compound	symmetry	system	method	remark	result	expt.
Mo self-diffusion along the Σ17 (530)[001] symmetric tilt grain boundary in bcc Mo	-	-	RPBE	the same calculation in r2SCAN missed its lab check; may depend on the cell's width	change in diffusion activation energy from bulk to boundary (direction of lowest activation energy) -1.82 eV	-
CaMgSi₂O₆ (amorphous)	-	reaction Si-O + H2O → Si-OH + H-O of one molecule with one Si-O bond, one site selected for a low-lying product, d(Si–O) = 1.91 Å, attacked Si with 5 O neighbors, leaving O with 2 Si and 1 Mg, ∠ at O = 93° and 138° from this bond	r²SCAN+rVV10	barely checked against measurements; a learned potential made the glass; other bonds change too; probably about 0.2 eV too low, to judge by coupled cluster on molecules; the search is unsure in glasses with a metal; the highest of 2 saddles	saddle-point energy (isolated molecule + pristine glass taken as zero) 0.33 eV	-
rock salt GaN with Be on 6.25% of the cation sites and compensating vacancies on 2.08% of the N sites	-	stress-free, one quasi-random Ga45Be3N47 cell	r2SCAN meta-GGA	the same calculation in HSE06 missed its lab check	calculated band-gap energy (counting any defect levels) 1.43 eV	-
amorphous hydrogenated carbon (a-C:H) containing 36 at.% hydrogen (C₉₆H₅₄ model)	-	one Kr atom, at rest in the lowest-energy site of one cell, centered 2.89 Å from the nearest atom of the pristine glass, shortest contact Kr–H 2.90 Å	r²SCAN+rVV10	the glass is a bond-switching model	largest harmonic wavenumber of the guest species with the host immobilized 60 1/cm; 2nd highest harmonic normal-mode frequency of the gas species with the glass network fixed 30 1/cm; 3rd highest harmonic frequency of the guest (host atoms fixed) 30 1/cm	-
scandium-doped ZrO₂ in the polar Pca2_1 phase, Sc on 6.25% of cation sites with compensating V_O on 1.56% of O sites	-	(111) film, -2% biaxial strain, Zr₃₀Sc₂O₆₃ SQS cell, single domain, axis 1 = long axis, axis 3 ∥ P (fluorite reference)	r2SCAN meta-GGA	not checked against measurements	elastic stiffness C11 391 GPa; elastic stiffness C22 391 GPa; elastic stiffness C33 390 GPa; elastic stiffness C23 136 GPa; elastic stiffness C13 128 GPa; elastic stiffness C12 166 GPa	-
a-InGaZnO₄ (cooling rate 3 K/ps)	-	O atom (bonded to 1 In, 1 Ga and 1 Zn; 3.61 Å from the defect) at an O vacancy holding one H (charge +1; as H on metal; the missing O was bonded to 3 In and 1 Zn; nearest metals Zn at 2.0 Å, In at 2.0 Å, In at 2.7 Å, In at 3.1 Å and Ga at 3.3 Å)	r2SCAN meta-GGA	not checked against measurements; a learned potential made the glass; without the cell's charged background, about 0.2 eV higher per unit of positive charge; with the core hole its sign may differ	O 1s XPS binding energy shift (initial-state approximation) referenced to the mean of all O sites in the defect-free film -0.22 eV; initial-state contribution to the O 1s binding energy shift, referenced to the same atom with no defect present -0.18 eV	-
Si–N bond cleavage in Si(NH₂)₃-N(CH₃)₂ (a cluster model of SiCN) by H₃PO₄ in aqueous solution	-	with 3 extra explicit water molecules and 1 M etchant, via an associative route other than the lowest route identified	LC-ωPBE-D3(BJ)/SMD//B3LYP-D4	this method missed its lab check; ωB97M-V's Si-N barriers are far below those from measured etch rates	Δ‡G at 25 °C (greatest increase from the reactants or any preceding local minimum) 47.8 kJ mol⁻¹	-
Al1 Cu1	C2/m, no. 12	Ti_Al, Al 2d site, unit cell with β = 125°	r2SCAN meta-GGA	-	Ω_rel (supercell size: 240 sites) 4.5 Å³; shortest defect–Cu distance 2.43 angstrom; net atomic charge of the Ti defect atom from Bader analysis 1.26 e	-
nickel monoaluminide	Pm3̄m, no. 221	nitrogen trapped by the aluminum vacancy, 2 Ni and 3 Al around N, after a single Ni atom has migrated from its regular site to one normally occupied by Al	r2SCAN meta-GGA	not checked against measurements; the lone vacancy reconstructs, with one Ni atom moved from its own site to a site of Al	interstitial N–vacancy binding energy without zero-point correction (positive = attractive) 1.17 eV; vacancy trapping energy of interstitial nitrogen with zero-point correction (positive when trapping is favorable) 1.17 eV	-
TiN(001)/a-Al₂O₃/TiN(001) stack with 5.2 extra O atoms per nm²	-	Al atom (bonded to 5 O at 1.76 to 2.00 Å; 2.2 Å from the defect's centre; 4.0 Å into the amorphous Al2O3 from the electrode's outer plane) at an O vacancy (3.9 Å into the amorphous Al2O3 from the electrode's outer plane) in a stack	LAK ΔSCF on r²SCAN geometries	atoms' shifts narrowly missed their lab check; one small model of the interface; the stack has a lower, rebuilt form; the frozen core made Al's shifts 12% off in test molecules	Al 2p binding energy shift with respect to the same atom without the defect 0.35 eV	-
rock-salt HfN	Fm-3m	r2SCAN structure	PBEsol + Boltzmann transport with a constant mean free path	the same calculation in r2SCAN missed its lab check	normal Hall coefficient at 295 K (low field, negative for n-type conduction) -1.19 ×10⁻¹⁰ m³/C	-
HfSiO₄ (amorphous)	-	reaction Hf-O + H2O → Hf-OH + H-O of one molecule with one Hf-O bond, single typical site: bond length 2.07 Å, Hf under attack with 6 O neighbors, departing O with 3 Hf neighbors and angles to the bond of 98° and 138°	PBE0-D3(BJ) on r²SCAN+rVV10 geometries	a learned potential made the glass; the attacked bond doesn't fully break	calculated Eg(Γ) at the transition state 6.50 eV; calculated Eg(Γ) of the product cell 6.38 eV	-
cobalt monosilicide (201) surface	P2₁3, no. 198	outer planes as cut: Co/Co/Co/Si at depths of 0.0/0.4/0.6/0.8 Å	r²SCAN+rVV10//rev-vdW-DF2	not checked against measurements	electron work function 4.38 eV	CoSi (P213): work function 4.87 eV (polycrystal)
amorphous In-Ga-Zn-O (In:Ga:Zn = 3:2:1)	-	H atom (neighbours Ga at 1.66 Å (which has 3 O), In at 2.40 Å (4 O); nearest O at 2.79 and 2.80 Å) at an O vacancy holding one H (charge 0; as H on metal; the missing O was bonded to 2 In, 1 Ga and 1 Zn; nearest metals Ga at 1.9 Å, In at 2.4 Å, Zn at 2.5 Å, In at 2.6 Å and In at 3.6 Å)	HSE06 on r²SCAN geometries	a learned potential made the glass; it may ionize in a larger cell; this form is never the stable one in HSE06	l = 0 component of the spin population in the atom's PAW augmentation sphere 0.031 electrons	-
interstitial H near the interfaces of SiO₂ on 4H-SiC(0001) and (000-1)	-	2.0 Å into the amorphous SiO2 from interface 2, the C face, (000-1), of 4H-SiC against SiO2, bonded to 1 O at charge +1, bonded to 1 C at charge -1	HSE06 hybrid DFT	one site in one model; a metastable level; the H stays a proton, with its electrons on the stack's own atoms; its depth differs with its charge; this method missed its lab check	0/-1 trap level above the valence band edge of 4H-SiC 1.33 eV; (0/-1) level below EC of 4H-SiC 1.81 eV; 0/-1 trap level above the valence band edge of amorphous SiO₂ 3.60 eV; separation between the amorphous SiO₂ conduction-band edge and the 0/-1 trap level, EC − Et 3.87 eV	-
reaction Ta(CH3NCH2)(N(CH3)2)* → Ta(N(CH3)2)* + CH3NCH2* on N-terminated ε-TaN(10-11)	-	-	optB88-vdW//rev-vdW-DF2	the same calculation in rev-vdW-DF2 missed its lab check	activation energy from the adsorbed reactant 0.78 eV	-